- subsurface interstitial S under the Si-terminated tetragonal WSi2(112) surface, 1.2 S atoms/nm², most stable site up to 2.15 Å deep: rev-vdW-DF2 (remark: metastable, as a structure with a displaced host atom lies over 1 eV lower) height h of S above the top atoms of the bare surface -1.91 Å, nearest S–Si separation 2.18 Å, nearest S–W separation 2.25 Å, net charge on sulfur (Bader partitioning) -1.40 e